{"compound": "(10-11) rhombohedral strontium titanium trioxide surface", "space_group": "R-3", "system": "t_film = 8.9 Å", "method": "r2SCAN meta-GGA", "electron affinity (EA) [eV]": 0.7, "experiment": "SrTiO3 (Pm-3m): electron affinity = 3.9 eV"}
{"compound": "(010) monoclinic Zn2SnAs3 surface", "space_group": "Cc", "system": "t_film = 12.2 Å", "method": "r2SCAN meta-GGA", "density of states N(E) averaged over approximately EF ± 0.2 eV [states/eV per atom]": 0.435}
{"compound": "monoclinic Ru2RhCo2Al5", "space_group": "Pm", "method": "DFT-LDA", "remark": "doubtful: it includes the strain energy of another functional's geometry", "energy of mixing ΔE_mix (reference states: Ru3Co2Al5 and Rh3Co2Al5, both in space group P2/m) [meV/atom]": -17.48}
{"compound": "(10-10) hexagonal VGaO3 surface", "space_group": "P63/mmc", "system": "t_film = 8.2 Å", "method": "HSE06 hybrid DFT", "highest spin moment of any atom [μB]": 1.703}
{"compound": "monoclinic Ru2As3P", "space_group": "Pm", "system": "Re_Ru center (next to 5 As and 1 P), 1 out of 8", "method": "DFT (PBEsol)", "remark": "doubtful: the moment doesn't fit the electron count, so bands are partly filled on this k-mesh", "computed HOMO-LUMO energy gap ΔEHL [eV]": 0.000}
{"compound": "SrSnGeO5", "space_group": "C2/c", "system": "Pb substituting for Sn, 1 in 4", "method": "DFT (PBEsol)", "substitution energy [eV]": 2.7}
{"compound": "MnFeGa", "space_group": "I4mm", "method": "BEEF-vdW", "remark": "doubtful", "density of states N(E) averaged over approximately EF ± 0.4 eV [states/eV per atom]": 0.866, "spin polarisation in the vicinity of the Fermi level [%]": 15.05, "highest spin moment of any atom [μB]": 1.083}
{"compound": "(10-10) trigonal Ti6In2N surface", "space_group": "P-3m1", "system": "t_film = 5.1 Å", "method": "HSE06 hybrid DFT", "remark": "doubtful: it includes the strain energy of another functional's geometry", "γ_surf [J/m²]": 1.7}
{"compound": "(001) orthorhombic LaPdSn2 surface", "space_group": "Cmcm", "system": "t_film = 6.9 Å", "method": "DFT (PBEsol)", "γ_surf [J/m²]": 1.0}
{"compound": "(001) monoclinic ZrSnO4 surface", "space_group": "C2/c", "system": "t_film = 3.8 Å", "method": "HSE06 hybrid DFT", "mean NN distance [Å]": 2.039, "separation of the film's two opposite outermost atomic planes [Å]": 2.064, "shortest interatomic distance [Å]": 2.004}
{"compound": "(10-10) hexagonal UOs2 surface", "space_group": "P63/mmc", "system": "t_film = 14.0 Å", "method": "r2SCAN meta-GGA", "mean NN distance [Å]": 2.563, "separation of the film's two opposite outermost atomic planes [Å]": 12.49, "shortest interatomic distance [Å]": 2.405}
{"compound": "(110) tetragonal SrCa2Au surface", "space_group": "P4mm", "system": "t_film = 10.6 Å", "method": "DFT-LDA", "computed energy gap [eV]": 0.0}
{"compound": "Bi3Te2S", "space_group": "P-3m1", "system": "Zn substituting for Bi (next to 3 Bi), 5.56% Zn", "method": "PBEsol+D3(BJ)", "remark": "doubtful: the moment doesn't fit the electron count, so bands are partly filled on this k-mesh", "total spin magnetic moment of the cell [μB]": 0.517, "highest spin moment of any atom [μB]": 0.036}
{"compound": "(110) monoclinic PtPdTe4 surface", "space_group": "C2/m", "system": "t_film = 7.9 Å", "method": "HISS", "remark": "doubtful: it includes the strain energy of another functional's geometry", "γ_surf [J/m²]": 0.6}
{"compound": "hexagonal Ru2IrCo", "space_group": "P-6m2", "system": "Ni_Ir center, 12.5% Ni substitution", "method": "DFT (PBEsol)", "lattice constant a [Å]": 2.662, "c-axis lattice parameter [Å]": 16.59, "average distance from the dopant site to its 12 nearest neighbors [Å]": 2.648, "volume change per atom [%]": -0.885}
{"compound": "(10-10) hexagonal Hf6GaSb2 surface", "space_group": "P-62m", "system": "t_film = 6.5 Å", "method": "r2SCAN meta-GGA", "workfunction [eV]": 4.0}
{"compound": "orthorhombic ZrIBr2", "space_group": "Cmcm", "method": "r²SCAN+D3(BJ)", "volume [Å³/atom]": 34}
{"compound": "tetragonal La5InTe4", "space_group": "I4/m", "system": "neutral V_Te center, 30-atom supercell, elemental reference states", "method": "r2SCAN meta-GGA", "defect formation energy [eV]": 4.6}
{"compound": "SrSe3", "space_group": "P-421m", "method": "mTASK", "photon energy at which the absorption coefficient reaches 10 μm⁻¹ [eV]": 3.023, "R at 589 nm [%]": 22.02, "refractive index n (λ = 589 nm)": 2.768, "optical constant k at λ = 589 nm": 0.010, "refractive index n (λ = 193 nm)": 1.898, "optical constant k at λ = 193 nm": 1.149}
{"compound": "(100) orthorhombic VCoGe surface", "space_group": "Pnma", "system": "t_film = 8.9 Å", "method": "DFT (PBEsol)", "γ_surf [J/m²]": 2.3}
{"compound": "zinc-blende ZnTe", "system": "Si_Te center, 1 out of 16", "method": "DD-RSH-CAM", "computed widest band gap in the vicinity of the Fermi level [eV]": 1.974, "computed HOMO-LUMO energy gap ΔEHL [eV]": 0.000, "experiment": "undoped ZnTe (F-43m): band gap = 2.3 eV (bulk)"}
{"compound": "(110) tetragonal Nb8In surface", "space_group": "I4/mmm", "system": "t_film = 13.9 Å", "method": "r²SCAN+rVV10", "density of states N(E) averaged over approximately EF ± 0.2 eV [states/eV per atom]": 1.077}
{"compound": "(100) tetragonal CaNiCN surface", "space_group": "P4/nmm", "system": "t_film = 10.3 Å", "method": "TM", "workfunction [eV]": 3.1}
{"compound": "(001) orthorhombic Rh2B surface", "space_group": "Pnnm", "system": "t_film = 9.4 Å", "method": "r2SCAN meta-GGA", "density of states N(E) averaged over approximately EF ± 0.2 eV [states/eV per atom]": 0.987}